Calculated properties

clean monoclinic HfO2(001) surface, surface Hf atom (bonded to 5 O, and to Cl of the adsorbate; 0.6 Å below the adsorbate-free surface's top heavy atom) beside intact adsorbed ZrCl4, coverage 0.95 per nm²; HSE06 ΔSCF on r2SCAN+rVV10 geometries (remark: its lab check passed, but had no case like this; the surface is metastable, as it has a lower form; partly dissociated, with a bond stretched by over 18%; a bond of the surface opens; less sure for a transition metal in a compound); ΔEB(Hf 4f7/2) relative to the substrate line 0.23 eV